Calculated properties

* BaSrAuAs (F-43m): DFT (LDA) volume 27.6 Å³ per atom
* ZnAlB<sub>4</sub> (Immm, #71): PBEsol+D3 volume 8.5 Å³ per atom
* AcSCl (F-43m), -1% biaxial strain in the (111) plane: HSE12 theoretical E<sub>g</sub> (direct) 5.159 eV, strain energy 1.445 meV atom⁻¹, average in-plane stress (tensile positive) -0.784 GPa
* In<sub>3</sub>Ga<sub>2</sub>N<sub>5</sub> (R3m, #160): DFT (r2SCAN) volume 13.9 Å³ per atom